DFT results

Task: estimate the r²SCAN result for a Ga atom (neighbours O at 1.87, 1.88, 2.02, 2.03 and 2.09 Å; nearest metal In at 3.03 Å; 2.71 Å from the defect) at interstitial H (charge +1; as a hydroxyl; nearest metals In at 2.5 Å, In at 2.7 Å, In at 2.7 Å, Ga at 2.7 Å and Ga at 2.8 Å) in InGaZnO$_4$ in the amorphous phase (remark: not checked against measurements; a learned potential made the glass; without the cell's charged background, about 0.2 eV higher per unit of positive charge; with the core hole its sign may differ).
Answer: initial-state Ga 1s binding-energy shift (relative to its element's mean in the defect-free film) 0.49 eV and initial-state Ga 1s binding-energy shift (relative to the same atom without the defect) 0.39 eV